When Tb7MnI12 (#148) is calculated with hybrid DFT (HSE06) (remark: 4f levels left out), the theoretical band gap is 0.70 eV.
When La2Rh3CuSi4 (#115) is calculated with DFT (r2SCAN), the theoretical band gap is 0.00 eV.